CoCp2 adsorbed on amorphous HfO2 with 6.7 F per nm², coverage 0.84 per nm², intact / r2SCAN+rVV10 (remark: one small patch, and a learned potential made the glass; the surface is metastable, as it has a lower form) / shortest C-Hf bond length between adsorbate and surface 2.76 angstrom / largest change in Co-C bond length on adsorption 0.110 angstrom / maximum change in C–C bond length upon adsorption -0.039 angstrom